Simulation summary

According to PBEsol, YZnSiN3 [Cc] (remark: doubtful) has a hole conductivity effective mass (directional harmonic mean) of 1.578 m₀.

According to PBEsol, neutral Zn_Co in Co3Zn2O8 [P6_3mc] (simulation box of 26 atoms) (remark: doubtful: the moment doesn't fit the electron count, so bands are partly filled on this k-mesh) has a net magnetic moment of the simulation cell (spin only) of 6.871 Bohr magnetons and a max. atomic spin moment ms of 0.880 Bohr magnetons.

At the PBEsol level, an ordered Si0.5Ge0.25Sn0.25(11-20) slab [R3m] (H-passivated thin film, t = 8.2 Å) shows a calculated energy gap of 1.0 eV.

At the SevenNet-l3i5 (machine-learned potential) level, S substituting for N (site 1 of 3) in Zr6CN3 [R3] (1 in 9) shows a substitutional energy of 0.6 eV.

According to SCAN, a titanium dioxide(10-11) slab [P3_121] (t_film = 7.8 Å) has a valence band maximum below the vacuum level of 8.3 eV. When TiO2 (anatase, I41/amd) is measured, the ionisation energy is 7.3 eV (valence band maximum relative to vacuum).

At the HSE06@PBE level, ordered Zr0.75Hf0.25O2 [Pmm2] shows a calculated largest energy gap near the Fermi level of 6.167 eV and a calculated E_gap (HOMO-LUMO) of 6.167 eV.

At the r2SCAN level, Ca_Sr in SrYCoO4 [I4mm] (1 out of 5) (remark: doubtful: the average over energy may be far from the value at the Fermi level itself, and can even change the other way) shows an average DOS within approximately ±0.4 eV of the Fermi level of 0.032 states/eV per atom.

At the PBE+D3(BJ) level, a beta-silicon carbide(110) slab (H-passivated thin film, t = 7.7 Å) shows a calculated Eg (direct) of 2.194 eV. Experimentally, bulk SiC (3C, F-43m) has a smallest direct gap of 6.0 eV (298 K).

At the HSE06 level, a tin diselenide(10-11) slab [P6_222] (t_film = 10.1 Å) (remark: doubtful: the cells may differ in a second way, such as a distortion that only some of them made, so their differences needn't come from the stated change) shows a valence band maximum below the vacuum level of 6.5 eV.

At the PBEsol level, a LaMn2Si2(101) slab [I4/mmm] (t_film = 11.1 Å) shows an average nearest-neighbor distance of 2.471 Å, a film thickness (nucleus to nucleus) of 10.05 Å and a shortest interatomic contact of 2.294 Å.

According to HSE06, the (010) surface of Al2B2As3Sb [Cm] (9.3 Å film) has a CBM depth below vacuum of 4.2 eV.

According to r2SCAN, neutral Vac_Si (10-fold site) in HfTa2Si6 [C222] (simulation box of 36 atoms) has an average DOS within approximately ±0.4 eV of the Fermi level of 0.292 states/eV per atom.

At the PET-MAD-S 1.6+D3(BJ) (machine-learned potential) level, a two-dimensional structure of 3R-molybdenum disulfide (1-layer slab) shows a cleavage energy Ecl of 0.5 J m⁻².

According to PBE+D3(BJ), a lithium metasilicate(110) slab [Cmc2_1] (t_film = 9.2 Å) has a CBM depth below vacuum of 2.4 eV.

At the r²SCAN+D3(BJ) level, the (11-20) surface of PbSiC2 [R3m] (8.5 Å film) (remark: doubtful: it includes the strain energy of another functional's geometry) shows a surface energy σ of 1.4 J m⁻².

According to HSE06, ordered Sn0.5Ge0.5N [Ima2] has a calculated energy gap of 1.3 eV.